Co3AlO6 (C2/m) by HSE06 → magnitude of the largest Co magnetic moment within atomic spheres 2.85 μ_B, magnitude of the largest O magnetic moment within atomic spheres 0.39 μ_B